Computed values

compound & symmetry & system & method & theoretical max. energy gap near EF [eV] & theoretical energy of the lowest unoccupied state relative to the highest occupied state [eV] \\
\hline
monoclinic HfSnPt2Se8 & P2/m & indium substitutional on hafnium, 1 out of 4 & HSE06+D3(BJ) & 0.313 & 0.000 \\
GaB4P4Sb & I-4 & neutral H interstitial, 30-atom cell & LDA & 0.569 & 0.000 \\
In3GaSe4 & P3m1 & - & r2SCAN+D3(BJ) & 0.779 & 0.779 \\
rhombohedral GeAs2Te4 & R-3m & - & HSE06 & 0.464 & 0.464 \\